Calculated properties

compound  symmetry  theory  remark  LaPtAs–LaPtSb mixing energy (P63/mmc endmembers as reference) [meV/atom]
monoclinic La2Pt2SbAs  C2/m  r²SCAN+SOC  doubtful: the cell and its end members may not have kept one structure  7.853